DFT results

Calculations on the reaction TiCpCl3* + SiI3* → TiCpCl2* + SiClI3* on Si/Ti-terminated C54-TiSi2(131) (axes a < b < c) with optB88-vdW//rev-vdW-DF2 (remark: the same calculation in rev-vdW-DF2 missed its lab check; only an estimate, as no saddle converged; a reactant or product has no intact minimum) yield a ΔE‡ from the separately adsorbed reactants of 1.64 eV. With r2SCAN+rVV10//rev-vdW-DF2, we obtain for the reaction Pt(CH3)F5* + H* → PtF5* + CH4* on Pt(111) (remark: the same calculation in rev-vdW-DF2 missed its lab check; the saddle is only one stage's, and another may be higher; DFT didn't follow the whole path) a ΔE‡ from the separately adsorbed reactants of 1.95 eV. Calculations on the NH3 + Cl → NH2 + HCl reaction with all species adsorbed on Al/Ru-terminated RuAl(110) with rev-vdW-DF2 (remark: this method missed its lab check) yield a ΔE‡ from the separately adsorbed reactants of 1.62 eV. Calculations on CH3CH2C(O)CHCCCH* + O* → CH2CH2C(O)CHCCCH* + OH* on Ir(100) with optB88-vdW//rev-vdW-DF2 (remark: the same calculation in rev-vdW-DF2 missed its lab check; a lower path, on which other bonds change too, may exist) yield a ΔE‡ from the separately adsorbed reactants of 1.43 eV. Calculations on the elementary step H2* + F* -> HF* + H* on the Si-terminated HfSi(210) surface (axes b < c < a) with optB88-vdW//rev-vdW-DF2 (remark: the same calculation in rev-vdW-DF2 missed its lab check) yield a ΔE‡ from the separately adsorbed reactants of 1.72 eV. Calculations on the reaction CH2CHCH(CH2)O* + O* → CH2CCH(CH2)O* + OH* on Rh(100) with optB88-vdW//rev-vdW-DF2 (remark: the same calculation in rev-vdW-DF2 missed its lab check) yield a ΔE‡ from the separately adsorbed reactants of 1.30 eV. Calculations on HCOOH* + Br* → HCOO* + HBr* on W(110) with rev-vdW-DF2 (remark: this method missed its lab check) yield a ΔE‡ from the separately adsorbed reactants of 1.46 eV. With optB88-vdW//rev-vdW-DF2, we obtain for the reaction Ru(CH2CHCHCH2)(PhEt)* + O* → Ru(CH2CHCCH2)(PhEt)* + OH* on Ru(10-15) precovered with 5.9 O per nm² (1.69 nm² cell, PhEt: ethylbenzene) (remark: the same calculation in rev-vdW-DF2 missed its lab check on clean surfaces' barriers; the layer rearranges into a higher form than its reference, and a lower one may exist; the search may have missed a lower arrangement of the layer) a ΔE‡ from the separately adsorbed reactants of 1.84 eV. Calculations on the elementary step SiH4(ads) + Cl(ads) → SiH3(ads) + HCl(ads) on Si-terminated CoSi2(111) at a precoverage of 9.9 Cl nm⁻² (1.12 nm² cell) with rev-vdW-DF2 (remark: this method missed its lab check on clean surfaces' barriers; the surface itself rearranges; the layer rearranges into a lower form than its reference; the layer has a lower arrangement that the search missed; the barrier may be too high, as the path starts above the reactants' lowest state; the layer rearranges into a higher form than its reference, and a lower one may exist; may include a further rebuilding of the surface) yield a ΔE‡ from the separately adsorbed reactants of 2.71 eV. With optB88-vdW//rev-vdW-DF2, we obtain for the reaction AlI* + H* → Al* + HI* on Al/Cu-terminated η2-CuAl(001) (axes b < c < a) (remark: the same calculation in rev-vdW-DF2 missed its lab check; the path's real top is probably higher; probably too high; only an estimate, as no saddle converged) a ΔE‡ from the separately adsorbed reactants of 1.72 eV. With rev-vdW-DF2, we obtain for the surface step MoOCl4* + Al* → MoOCl3* + AlCl* on an Mo(110) slab carrying 14.3 preadsorbed Al atoms per nm² (1.12 nm² cell) (remark: this method missed its lab check on clean surfaces' barriers; it may split as it lands; only an estimate, as no saddle converged) a ΔE‡ from the separately adsorbed reactants of 0.68 eV. With optB88-vdW//rev-vdW-DF2, we obtain for HI(ad) + O(ad) → OH(ad) + I(ad) on tetragonal MoSi2(110) with Mo/Si termination (remark: the same calculation in rev-vdW-DF2 missed its lab check; the top lies below the separated reactants or products) a ΔE‡ from the separately adsorbed reactants of -0.02 eV.